HSE06 run on Pd2ScSn, slab cut parallel to the (10-10) plane, ≈12-Å-thick layer with the outermost Pd substituted by Pt, indices in the ordered crystal's lattice basis finished: work function = 4.00 eV